First-principles data

1. NaCePuCl6 in P42nm: r²SCAN+U on-site magnetic moment m_Ce 1.19 μB, on-site magnetic moment m_Pu 5.34 μB
2. monoclinic Ba₂Cu₄USe₆ in No. 14: r2SCAN on-site magnetic moment m_U 2.05 μB
3. tetragonal HfVCu₂Ge₄ in No. 99: r2SCAN on-site magnetic moment m_V 0.12 μB
4. rhombohedral K₂MnW₃O₁₂ in No. 166: r²SCAN+U on-site magnetic moment m_Mn 2.52 μB
5. hexagonal MgMnAl₉ in No. 194: r2SCAN on-site magnetic moment m_Mg 0.04 μB, on-site magnetic moment m_Mn 1.87 μB
6. Li2CePuCl8 in P2/m: r²SCAN+U on-site magnetic moment m_Ce 0.99 μB, on-site magnetic moment m_Pu 4.69 μB
7. CsRb2AgF5 in Immm: r2SCAN on-site magnetic moment m_Ag 0.56 μB
8. tetragonal Rb₄CrS₄ in No. 137: r²SCAN+rVV10 on-site magnetic moment m_Cr 1.82 μB
9. tetragonal TiFe₂Al₅ in No. 139: r2SCAN on-site magnetic moment m_Ti -0.03 μB, on-site magnetic moment m_Fe 2.47 μB
10. cubic Fr₂RbZnF₆ in No. 225: r2SCAN on-site magnetic moment m_Zn 0.27 μB, on-site magnetic moment m_F 0.12 μB
11. orthorhombic CaYMn₂O₆ in No. 31: r²SCAN+U on-site magnetic moment m_Mn 3.11 μB
12. tetragonal K₂AgNiBr₆ in No. 87: r²SCAN+U+rVV10 on-site magnetic moment m_Ag -0.22 μB, on-site magnetic moment m_Ni 1.51 μB
13. hexagonal Sr₃SnN in No. 194: r²SCAN+rVV10 on-site magnetic moment m_Sn 0.29 μB
14. LiAg2NpCl8 in P2/m: r²SCAN+rVV10 on-site magnetic moment m_Ag -0.21 μB, on-site magnetic moment m_Np 2.83 μB
15. K4La3PuS8 in R-3m: r²SCAN+rVV10 on-site magnetic moment m_Pu 4.75 μB
16. tetragonal TiMn₂Co₅ in No. 139: r2SCAN on-site magnetic moment m_Ti -0.63 μB, on-site magnetic moment m_Mn 3.39 μB
17. rhombohedral NaBa₃NpO₆ in No. 167: r²SCAN+U on-site magnetic moment m_Np 1.86 μB, on-site magnetic moment m_O -0.04 μB
18. Sr2RuTaO6 in Fm-3m: r2SCAN on-site magnetic moment m_Ru 0.61 μB, on-site magnetic moment m_O 0.04 μB
19. rhombohedral K₃Pu₃SbS₈ in No. 166: r²SCAN+rVV10 on-site magnetic moment m_Pu 4.51 μB
20. monoclinic MnPdCu₄ in No. 12: r2SCAN on-site magnetic moment m_Mn 3.99 μB, on-site magnetic moment m_Pd 0.13 μB
21. cubic CaYCo₄ in No. 216: r2SCAN on-site magnetic moment m_Ca -0.21 μB, on-site magnetic moment m_Y -0.36 μB, on-site magnetic moment m_Co 1.68 μB
22. Ti5Ru4Ir in P4/mmm: r2SCAN on-site magnetic moment m_Ir 0.17 μB
23. monoclinic RbBiCoCl₆ in No. 5: r²SCAN+U+rVV10 on-site magnetic moment m_Co 2.69 μB
24. NaUSb2S6 in R3: r²SCAN+rVV10 on-site magnetic moment m_U 1.21 μB
25. monoclinic Cs₃Np₂OCl₁₀ in No. 12: r²SCAN+U on-site magnetic moment m_O -0.13 μB
26. monoclinic Tl₃CuBr₉ in No. 9: r²SCAN+U+rVV10 on-site magnetic moment m_Cu 0.46 μB
27. NiRh5Al6 in Immm: r2SCAN on-site magnetic moment m_Ni 0.21 μB
28. monoclinic Rb₂InPuCl₆ in No. 14: r²SCAN+U on-site magnetic moment m_Pu 4.72 μB
29. monoclinic Rb₃MnNp₂Te₆ in No. 12: r²SCAN+rVV10 on-site magnetic moment m_Mn 4.52 μB, on-site magnetic moment m_Np 3.68 μB
30. rhombohedral Ag₆MgF₁₂ in No. 148: r2SCAN on-site magnetic moment m_Ag 0.42 μB
31. NpBr4F in I4/m: r²SCAN+rVV10 on-site magnetic moment m_Np 2.19 μB, on-site magnetic moment m_Br -0.12 μB
32. orthorhombic YRuZn in No. 74: r2SCAN on-site magnetic moment m_Y -0.05 μB, on-site magnetic moment m_Ru 0.58 μB